Simulation summary

[HSE06] In2Al4As3P3 (P3m1, no. 156), -1.5% biaxial strain in the (0001) plane: lattice constant a = 3.977 Å, lattice constant c = 19.98 Å, density = 3.977 g/cm³, mean distance to the nearest neighbour = 2.414 Å, shortest distance from As to its first shell of neighbours = 2.435 Å, longest distance from As to its first shell of neighbours = 2.628 Å